Computed values

Calculations on NiAuTe₄ in P2/m with PBEsol yield an average DOS within approximately ±0.4 eV of the Fermi level of 0.557 states/eV per atom.

Calculations on Au substituting for Ag (next to 12 Ag) in ZrAg5 in C2/m (1 in 30) with PBEsol yield an average DOS within approximately ±0.4 eV of the Fermi level of 0.439 states/eV per atom.

Calculations on Zn_Al (next to 4 Co and 4 Ti) in TiTaCo₂Al₄ in P4mm (25% Zn substitution) with r2SCAN yield an average DOS within approximately ±0.4 eV of the Fermi level of 0.654 states/eV per atom.

Calculations on P_B in β-tungsten monoboride in Cmcm (7.14% P substitution) with r2SCAN yield an average DOS within approximately ±0.4 eV of the Fermi level of 0.361 states/eV per atom.

With HSE06, we obtain for Rh_Hf× in HfRhP in P31m (simulation box of 27 atoms) an average DOS within approximately ±0.4 eV of the Fermi level of 0.355 states/eV per atom.

With r2SCAN, we obtain for Oᵢ× in Ba₂Rh in P4₂/mnm (simulation box of 24 atoms) an average DOS within approximately ±0.4 eV of the Fermi level of 0.658 states/eV per atom.

Calculations on Si4C in Imm2 with PBEsol (remark: doubtful: it relaxed to a cell whose proportions differ from the given one's by over 8%) yield an average DOS within approximately ±0.4 eV of the Fermi level of 0.096 states/eV per atom.

Calculations on FeW3B4 in Pc with PBEsol yield an average DOS within approximately ±0.4 eV of the Fermi level of 0.480 states/eV per atom, a spin polarization near the Fermi level of -12.36 %, a largest single-site spin moment (m_max) of 0.896 Bohr magnetons and a mixing energy relative to WB and FeB in the I41/amd structure of 64.89 meV atom⁻¹.